Calculated properties

## AlGeMn6 (space group C2/m), (100) facet
r²SCAN results
surface energy σ: 1.63 J m⁻²